DFT results

At the r2SCAN+rVV10 level, the reaction SiH2Cl2(g) → SiH2Cl* + Cl* (dissociative adsorption) at two neighbouring atoms of a step's edge (bare Si and bare Si) on otherwise H-covered Si(001)-2×1 with unrebonded SB steps (4.73 nm² cell) shows a R(Si-Si) in the transition-state geometry, new bond of 3.01 Å, a d(Cl–Si) at the TS (bond formed) of 2.31 Å, a TS bond length of the Si–Cl bond that is cleaved of 2.22 Å and a lower limit of the transition-state imaginary frequency of 69 cm-1.